Simulation summary

Task: estimate the r2SCAN+rVV10 result for C<sub>18</sub>H<sub>22</sub>N<sub>2</sub>O<sub>6</sub> [C2, no. 5].
Answer: number of electrons in occupied 2p states per C atom 2.7, carbon 2p band centre (filled states only, valence band top at zero) -5.65 eV, number of electrons in occupied 1s states per H atom 0.7, hydrogen 1s band centre (filled states only, valence band top at zero) -5.70 eV, number of electrons in occupied 2p states per O atom 4.4 and oxygen 2p band centre (filled states only, valence band top at zero) -4.12 eV